Computed values

a-InGaZnO (In:Ga:Zn = 1:4:1), O atom (bonded to 3 Ga; 2.76 Å from the defect) at interstitial H (charge -1; as H on metal; nearest metals Ga at 1.6 Å, Ga at 2.5 Å, In at 2.7 Å, Ga at 2.9 Å and Ga at 3.4 Å) by LAK on r2SCAN geometries (remark: such values missed their lab check; a learned potential made the glass; usually not the lowest form at this charge) -> C_Q (e²qQ/h) of ¹⁷O 4.55 MHz
a-InGaZnO₄ (cooling rate 3 K/ps), O atom (bonded to 1 In, 1 Ga and 2 Zn at 1.96 to 2.21 Å), quenched, defect-free, sample ID 7 by r2SCAN (remark: such values missed their lab check; a learned potential made the glass) -> C_Q (e²qQ/h) of ¹⁷O -2.29 MHz, asymmetry parameter of the nuclear quadrupole interaction 0.71
a-GaZnO (Ga:Zn = 5:1), O atom (bonded to 3 Ga; 2.80 Å from the defect) at an O vacancy holding two H (charge +2; as one H on metal and a hydroxyl; the missing O was bonded to 2 Ga and 2 Zn; nearest metals Ga at 1.8 Å, Zn at 2.2 Å, Ga at 2.3 Å, Zn at 2.5 Å and Ga at 3.2 Å) by r2SCAN (remark: such values missed their lab check; a learned potential made the glass) -> C_Q (e²qQ/h) of ¹⁷O 6.43 MHz, asymmetry parameter of the nuclear quadrupole interaction 0.05
a-InGaZnO (In:Ga:Zn = 1:1:2), O atom (bonded to 3 In and 1 Zn; 3.22 Å from the defect) at interstitial H (charge -1; as a hydroxyl; nearest metals Zn at 2.4 Å, Zn at 2.5 Å, In at 2.7 Å, Zn at 2.8 Å and Zn at 3.3 Å) by HSE06 on r2SCAN geometries (remark: such values missed their lab check; a learned potential made the glass; metals trap two of the electrons, and in HSE06 such forms are almost never as stable as charge +1; includes a lasting rearrangement of the glass) -> C_Q (e²qQ/h) of ¹⁷O 1.51 MHz
amorphous Ga-Zn oxide (Ga:Zn = 1:5), O atom (bonded to 1 Ga and 2 Zn; 3.85 Å from the defect) at an O vacancy holding one H (charge -1; as H on metal; the missing O was bonded to 4 Zn; nearest metals Zn at 1.7 Å, Zn at 2.1 Å, Zn at 2.2 Å, Zn at 2.7 Å and Ga at 3.1 Å) by r2SCAN (remark: such values missed their lab check; a learned potential made the glass; it may ionize in a larger cell; metals trap two of the electrons, and in HSE06 such forms are almost never as stable as charge +1) -> C_Q (e²qQ/h) of ¹⁷O 4.48 MHz, asymmetry parameter of the nuclear quadrupole interaction 0.54
a-InGaZnO (In:Ga:Zn = 1:3:6), O atom (bonded to 2 In and 2 Zn at 2.01 to 2.25 Å), quenched, defect-free, sample ID 4 by HSE06 on r2SCAN geometries (remark: such values missed their lab check; a learned potential made the glass) -> C_Q (e²qQ/h) of ¹⁷O -1.51 MHz
amorphous In-Ga-Zn oxide (In:Ga:Zn = 3:1:2), O atom (bonded to 1 In, 1 Ga and 2 Zn; to 1 In, 1 Ga and 1 Zn without the defect; 2.76 Å from the defect) at interstitial H (charge +1; as a hydroxyl; nearest metals Zn at 2.3 Å, Zn at 2.4 Å, In at 2.6 Å, In at 2.6 Å and In at 2.8 Å) by HSE06 on r2SCAN geometries (remark: such values missed their lab check; a learned potential made the glass) -> C_Q (e²qQ/h) of ¹⁷O -2.43 MHz
a-InGaZnO (In:Ga:Zn = 5:1:3), O atom (bonded to 3 In; 3.32 Å from the defect) at an O vacancy holding two H (charge 0; as two H on metals; the missing O was bonded to 3 In and 1 Zn; nearest metals In at 2.0 Å, In at 2.5 Å, Zn at 2.5 Å, In at 2.7 Å and In at 2.8 Å) by LAK on r2SCAN geometries (remark: such values missed their lab check; a learned potential made the glass; includes a lasting rearrangement of the glass) -> C_Q (e²qQ/h) of ¹⁷O 5.52 MHz
a-InGaO (In:Ga = 1:5), O atom (bonded to 2 In and 2 Ga at 1.93 to 2.22 Å), quenched, defect-free, sample ID 2 by LAK on r2SCAN geometries (remark: such values missed their lab check; a learned potential made the glass) -> C_Q (e²qQ/h) of ¹⁷O 3.63 MHz
a-InGaZnO (In:Ga:Zn = 2:1:1), O atom (bonded to 2 In and 1 Ga at 1.87 to 2.13 Å), quenched, defect-free, sample ID 1 by r2SCAN with semicore states (remark: such values missed their lab check; a learned potential made the glass) -> C_Q (e²qQ/h) of ¹⁷O 2.20 MHz
amorphous In-Ga-Zn oxide (In:Ga:Zn = 5:1:6), O atom (bonded to 3 In and 1 Ga; to 2 In and 1 Ga without the defect; 2.97 Å from the defect) at an O vacancy holding two H (charge +2; as one H on metal and a hydroxyl; the missing O was bonded to 1 In, 1 Ga and 1 Zn; nearest metals Zn at 1.7 Å, Ga at 2.0 Å, In at 2.8 Å, Zn at 3.3 Å and Zn at 3.3 Å) by HSE06 on r2SCAN geometries (remark: such values missed their lab check; a learned potential made the glass) -> C_Q (e²qQ/h) of ¹⁷O -4.30 MHz
a-InGaZnO (In:Ga:Zn = 2:1:2), O atom (bonded to 2 In and 2 Zn; 3.41 Å from the defect) at interstitial H (charge -1; as H on metal; nearest metals Zn at 1.5 Å, Zn at 1.9 Å, Zn at 2.3 Å, In at 2.7 Å and Zn at 3.3 Å) by LAK on r2SCAN geometries (remark: such values missed their lab check; a learned potential made the glass; usually not the lowest form at this charge; includes a lasting rearrangement of the glass) -> C_Q (e²qQ/h) of ¹⁷O -1.44 MHz
a-InZnO (In:Zn = 5:1), O atom (bonded to 4 In at 2.14 to 2.28 Å), quenched, defect-free, sample ID 2 by r2SCAN (remark: such values missed their lab check; a learned potential made the glass) -> C_Q (e²qQ/h) of ¹⁷O -2.82 MHz, asymmetry parameter of the nuclear quadrupole interaction 0.41
a-InGaZnO (In:Ga:Zn = 4:1:1), O atom (of a hydroxyl; neighbours In at 2.07 Å (which has 5 O), In at 2.16 Å (6 O); H at 0.999 Å; 1.0 Å from the defect) at interstitial H (charge +1; as a hydroxyl; nearest metals In at 2.7 Å, In at 2.8 Å, In at 2.9 Å, In at 3.0 Å and In at 3.1 Å) by r2SCAN (remark: such values missed their lab check; a learned potential made the glass; includes a lasting rearrangement of the glass) -> C_Q (e²qQ/h) of ¹⁷O -4.92 MHz, asymmetry parameter of the nuclear quadrupole interaction 0.72
amorphous In-Ga-Zn oxide (In:Ga:Zn = 1:3:2), O atom (bonded to 1 In and 3 Zn; 2.70 Å from the defect) at an O vacancy (charge 0; the missing O was bonded to 1 Ga and 3 Zn; nearest metals Zn at 1.4 Å, Ga at 1.6 Å, Zn at 2.0 Å, Zn at 2.0 Å and Ga at 3.1 Å) by r2SCAN (remark: such values missed their lab check; a learned potential made the glass; the sign means little, as η is near 1) -> C_Q (e²qQ/h) of ¹⁷O -2.34 MHz, asymmetry parameter of the nuclear quadrupole interaction 0.98
a-GaZnO (Ga:Zn = 1:2), O atom (bonded to 2 Ga and 1 Zn; 3.39 Å from the defect) at interstitial H (charge -1; as H on metal; nearest metals Zn at 1.6 Å, Zn at 1.8 Å, Zn at 2.8 Å, Zn at 3.2 Å and Ga at 3.3 Å) by LAK on r2SCAN geometries (remark: such values missed their lab check; a learned potential made the glass; usually not the lowest form at this charge; includes a lasting rearrangement of the glass) -> C_Q (e²qQ/h) of ¹⁷O 4.25 MHz
a-InGaZnO (In:Ga:Zn = 2:2:1), O atom (bonded to 2 In and 1 Ga at 1.85 to 2.17 Å), quenched, defect-free, sample ID 7 by r2SCAN with semicore states (remark: such values missed their lab check; a learned potential made the glass) -> C_Q (e²qQ/h) of ¹⁷O 4.32 MHz
amorphous form of Ga₂O₃, O atom (bonded to 3 Ga; 3.90 Å from the defect) at an O vacancy (charge +2; the missing O was bonded to 3 Ga; nearest metals Ga at 2.1 Å, Ga at 2.1 Å, Ga at 2.3 Å, Ga at 2.7 Å and Ga at 3.1 Å) by LAK on r2SCAN geometries (remark: such values missed their lab check; a learned potential made the glass) -> C_Q (e²qQ/h) of ¹⁷O 5.13 MHz
a-InGaO (In:Ga = 3:1), O atom (bonded to 3 In and 1 Ga; 2.52 Å from the defect) at interstitial H (charge -1; as a hydroxyl; nearest metals Ga at 2.5 Å, Ga at 2.5 Å, In at 2.5 Å, In at 2.6 Å and In at 2.7 Å) by r2SCAN (remark: such values missed their lab check; a learned potential made the glass; metals trap two of the electrons, and in HSE06 such forms are almost never as stable as charge +1) -> C_Q (e²qQ/h) of ¹⁷O -2.09 MHz, asymmetry parameter of the nuclear quadrupole interaction 0.71
a-InGaZnO (In:Ga:Zn = 2:3:1), O atom (bonded to 3 Ga at 1.83 to 1.96 Å), quenched, defect-free, sample ID 2 by r2SCAN with semicore states (remark: such values missed their lab check; a learned potential made the glass) -> C_Q (e²qQ/h) of ¹⁷O 5.25 MHz
a-InGaZnO (In:Ga:Zn = 10:1:1), O atom (bonded to 4 In; to 3 In without the defect; 3.67 Å from the defect) at interstitial H (charge -1; as a hydroxyl; nearest metals In at 2.4 Å, In at 2.5 Å, In at 2.6 Å, In at 2.7 Å and In at 2.9 Å) by r2SCAN (remark: such values missed their lab check; a learned potential made the glass; the structure isn't a minimum in HSE06; it may ionize in a larger cell; metals trap two of the electrons, and in HSE06 such forms are almost never as stable as charge +1; includes a lasting rearrangement of the glass) -> C_Q (e²qQ/h) of ¹⁷O -2.04 MHz, asymmetry parameter of the nuclear quadrupole interaction 0.79
a-InGaO (In:Ga = 1:1), O atom (bonded to 3 Ga; 2.69 Å from the defect) at an O vacancy holding one H (charge -1; as H on metal; the missing O was bonded to 1 In and 2 Ga; nearest metals Ga at 1.9 Å, Ga at 2.0 Å, In at 2.2 Å, In at 3.1 Å and Ga at 3.2 Å) by HSE06 on r2SCAN geometries (remark: such values missed their lab check; a learned potential made the glass; it may ionize in a larger cell; metals trap two of the electrons, and in HSE06 such forms are almost never as stable as charge +1) -> C_Q (e²qQ/h) of ¹⁷O 6.07 MHz
a-InZnO (In:Zn = 1:3), O atom (bonded to 4 Zn; 2.72 Å from the defect) at interstitial H (charge -1; as H on metal; nearest metals Zn at 1.7 Å, Zn at 1.7 Å, Zn at 2.5 Å, Zn at 2.7 Å and Zn at 2.8 Å) by HSE06 on r2SCAN geometries (remark: such values missed their lab check; a learned potential made the glass; usually not the lowest form at this charge) -> C_Q (e²qQ/h) of ¹⁷O -1.49 MHz
a-InGaZnO (In:Ga:Zn = 4:2:3), O atom (bonded to 1 In, 1 Ga and 2 Zn at 1.88 to 2.41 Å), quenched, defect-free, sample ID 2 by r2SCAN with semicore states (remark: such values missed their lab check; a learned potential made the glass) -> C_Q (e²qQ/h) of ¹⁷O 2.55 MHz
a-InGaZnO (In:Ga:Zn = 3:2:1), O atom (bonded to 3 In and 1 Ga; 2.49 Å from the defect) at an O vacancy holding one H (charge -1; as H on metal; the missing O was bonded to 2 In and 2 Ga; nearest metals Ga at 2.0 Å, In at 2.1 Å, In at 2.2 Å, Ga at 2.2 Å and In at 3.5 Å) by r2SCAN (remark: such values missed their lab check; a learned potential made the glass; metals trap two of the electrons, and in HSE06 such forms are almost never as stable as charge +1) -> C_Q (e²qQ/h) of ¹⁷O -3.51 MHz, asymmetry parameter of the nuclear quadrupole interaction 0.41